[HISS] near-interfacial nitrogen vacancy in the Al2O3/Al0.25Ga0.75N(0001) system, 1.5 Å into the Al0.25Ga0.75N from interface 1, the Ga face, (0001), of Al0.25Ga0.75N against Al2O3 (remark: one site in one model; the defect moves or rebonds away from this site; includes a wider rearrangement of the stack; a lower state of another sort isn't counted; an unsure charge correction; the same calculation in HSE06 missed its lab check): defect transition level (+3/+1) above EV of Al0.25Ga0.75N = 2.42 eV
[HSE] an Al vacancy near the interface of pseudomorphic Al0.25Ga0.75N on GaN(0001), 1.0 Å into the Al0.25Ga0.75N from interface 2, the N face, (000-1), of GaN against Al0.25Ga0.75N, at a site bonded to 4 N (remark: one site in one model; this method missed its lab check): defect transition level (-1/-2) above EV of Al0.25Ga0.75N = 1.98 eV, EC − Et (-1/-2, Al0.25Ga0.75N) = 1.73 eV, defect transition level (-2/-3) above EV of GaN = 2.17 eV, EC − Et (-2/-3, GaN) = 1.04 eV, defect transition level (-2/-3) above EV of Al0.25Ga0.75N = 2.39 eV, EC − Et (-2/-3, Al0.25Ga0.75N) = 1.32 eV
[HSE] Si atom on the Ga site of a Ga dangling bond backed by three N, near the interface of SiO2 on the polar faces of Al0.25Ga0.75N, 0.5 Å into the Al0.25Ga0.75N from interface 1, the metal face, (0001), of Al0.25Ga0.75N against SiO2 (remark: one site in one model; a metastable level; the carrier is trapped on other atoms nearby; this method missed its lab check): defect transition level (0/-1) above EV of Al0.25Ga0.75N = 3.63 eV
[TASK] interstitial H near the interface of Si3N4 on the polar faces of Al0.25Ga0.75N, 0.1 Å into the amorphous Si3N4 from interface 2, the N face, (000-1), of Al0.25Ga0.75N against Si3N4, bonded to 1 N at charge +1, bonded to 1 Si at charge -1 (remark: one site in one model; the same calculation in HSE06 missed its lab check): defect transition level (+1/-1) above EV of Al0.25Ga0.75N = 2.81 eV